Q: What does r2SCAN Berry phase and orbital centroids give for hBN with C on B(0,0) B(0,1) B(0,2) B(1,2) N(-1,-1) N(0,-1) N(0,0) N(0,1)?
A: The Stark dipole is 24.5 D.